Simulation summary

According to ωB97M-V/C-PCM//B3LYP-D4, Ta–O bond cleavage in TaO(OH)₂-OTaO(OH)₂ (a cluster model of Ta₂O₅) by H₃PO₄ in aqueous solution (explicit solvation by 4 further H2O, 1 mol dm⁻³ etchant, mechanism in which the metal first coordinates the new ligand) (remark: this method missed its lab check; the change with temperature is unreliable; the metal has fewer neighbors than in many solids, so may react far more easily than its film; the metal may hold too few waters; ωB97M-V's barriers on metals are below measured ones; forms with a further bridge, which can be much lower, were left out) has a log10 of the Eyring rate constant per bond (s⁻¹) at 80 °C and 1 M etchant of 1.4 and a log10 of the Eyring rate constant per bond (s⁻¹) at 160 °C and 1 M etchant of 3.4.

According to ωB97M-V/C-PCM//B3LYP-D4, the aqueous cleavage of the Al-N bond of Al(OH)2(H2O)-NHAl(OH)2(H2O) (a cluster model of AlN) by HCl (3 further explicit waters, etchant at 1 mol/L, its parts already together, direct path with no adduct) (remark: this method missed its lab check; the change with temperature is unreliable; the metal has fewer neighbors than in many solids, so may react far more easily than its film; the metal may hold too few waters; ωB97M-V's barriers on metals are below measured ones; forms with a further bridge, which can be much lower, were left out) has a log10 of the Eyring rate constant per bond (s⁻¹) at 80 °C and 1 M preassociated etchant of 4.8.

According to ωB97M-V/C-PCM//B3LYP-D4, the aqueous oxidation of the Si-Si bond of Si(SiH3)(OH)2-SiH3 (a cluster model of silicon) by H2SO5 (3 further explicit waters, etchant at 1 mol/L, its parts already together, one-step oxidation) (remark: this method missed its lab check; the change with temperature is unreliable) has a log10 of the Eyring rate constant per bond (s⁻¹) at 80 °C and 1 M preassociated etchant of -3.1 and a log10 of the Eyring rate constant per bond (s⁻¹) at 130 °C and 1 M preassociated etchant of -2.3.

At the ωB97M-V/C-PCM//B3LYP-D4 level, the oxidative attack of H₂O₂ on the Zn–Te bond of the Zn(OH)(H₂O)₂–TeH cluster model of ZnTe in water (1 M etchant, +3 explicit H2O, multi-step oxidation) (remark: this method missed its lab check; the change with temperature is unreliable; probably too high, as this functional overestimates saddles with a long O-O bond; the metal has fewer neighbors than in many solids, so may react far more easily than its film; the metal may hold too few waters; ωB97M-V's barriers on metals are below measured ones) shows a log10 of the Eyring rate constant per bond (s⁻¹) at 80 °C and 1 M etchant of -2.3.

At the DLPNO-CCSD(T)/CBS//B3LYP-D4 plus ωB97M-V/SMD solvation level, the aqueous cleavage of the Si-O bond of Si(CH3)3-OH (a cluster model of a low-k organosilicate) by acid hydrolysis with H3O⁺ (3 further explicit waters, etchant at 1 mol/L, direct path with no adduct) (remark: this method missed its lab check; the change with temperature is unreliable; a lower path may exist; probably too high, as the hydronium must stay beside the bond) shows a log10 of the Eyring rate constant per bond (s⁻¹) at 80 °C and 1 M etchant of 1.2 and a log10 of the Eyring rate constant per bond (s⁻¹) at 160 °C and 1 M etchant of 2.1.

According to PBE0-D3(BJ)/SMD//B3LYP-D4, the oxidative attack of Cl₂ on the Ga–As bond of the Ga(OH)₂(H₂O)–AsH₂ cluster model of GaAs in water (1 M etchant, +3 explicit H2O, multi-step oxidation) (remark: this method missed its lab check; the change with temperature is unreliable; rough, as its top isn't a saddle; the metal has fewer neighbors than in many solids, so may react far more easily than its film; the metal may hold too few waters; ωB97M-V's barriers on metals are below measured ones) has a log10 of the Eyring rate constant per bond (s⁻¹) at 80 °C and 1 M etchant of 10.4.

According to ωB97M-V/C-PCM//B3LYP-D4, the aqueous cleavage of the Ge-Si bond of GeH2(SiH3)-SiH3 (a cluster model of SiGe) by water (no further explicit waters, etchant at 1 mol/L, direct path with no adduct) (remark: this method missed its lab check; the change with temperature is unreliable; ωB97M-V's barriers for Ge and SiGe are far above those from measured etch rates) has a log10(k_Eyring/s⁻¹) per bond at 80 °C in pure water of -20.3 and a log10(k_Eyring/s⁻¹) per bond at 160 °C in pure water of -14.8.

At the PBE0-D3(BJ)/SMD//B3LYP-D4 level, low-k OSG Si-O scission by HF with HCl (aqueous, cluster model Si(CH₃)(OH)₂-OSi(OH)₃) (3 additional explicit water molecules, 1 M preassociated etchant, associative pathway) (remark: this method missed its lab check; the change with temperature is unreliable) shows a log10 of the Eyring rate constant per bond (s⁻¹) at 80 °C and 1 M preassociated etchant of 4.3.

At the LC-ωPBE-D3(BJ)/SMD//B3LYP-D4 level, aqueous-phase oxidation of the Ge-Ge bond of GeH(GeH₃)(SiH₃)-GeH₃ (SiGe cluster model) by PAA (one-step oxidation, [etchant] = 1 M, 3 extra explicit H2O) (remark: this method missed its lab check; the change with temperature is unreliable; B3LYP-D4 and ωB97M-V disagree, so the saddle may be misplaced; ωB97M-V's barriers for Ge and SiGe are far above those from measured etch rates) shows a log10 of the Eyring rate constant per bond (s⁻¹) at 80 °C and 1 M etchant of -14.5.

At the PBE0-D3(BJ)/SMD//B3LYP-D4 level, acid hydrolysis of the In–N bond in the InN cluster model InCl₂(H₂O)-NHIn(OH)₂(H₂O) by aqueous H₃O⁺ (hydrolysis reaction, 3 additional explicit waters, etchant concentration 1 mol/L) (remark: this method missed its lab check; the change with temperature is unreliable; the metal has fewer neighbors than in many solids, so may react far more easily than its film; the metal may hold too few waters; ωB97M-V's barriers on metals are below measured ones; forms with a further bridge, which can be much lower, were left out) shows a log10 of the Eyring rate constant per bond (s⁻¹) at 80 °C and 1 M etchant of 3.0 and a log10 of the Eyring rate constant per bond (s⁻¹) at 160 °C and 1 M etchant of 4.7.

At the ωB97M-V/C-PCM//B3LYP-D4 level, the aqueous oxidation of the Si-H bond of SiH(GeH3)2-H (a cluster model of SiGe) by peracetic acid (3 further explicit waters, etchant at 1 mol/L, one-step oxidation) (remark: this method missed its lab check; the change with temperature is unreliable) shows a log10 of the Eyring rate constant per bond (s⁻¹) at 80 °C and 1 M etchant of -11.1.

According to PBE0-D3(BJ)/SMD//B3LYP-D4, aqueous HF + H₃O⁺ attack breaking the Si-O bond of Si(CF₃)(OH)₂-OSiH₃ (cluster model of a low-k dielectric film or a silane monolayer) (3 additional explicit water molecules, 1 M preassociated etchant, associative pathway) (remark: this method missed its lab check; the change with temperature is unreliable) has a log10 of the Eyring rate constant per bond (s⁻¹) at 80 °C and 1 M preassociated etchant of 4.7.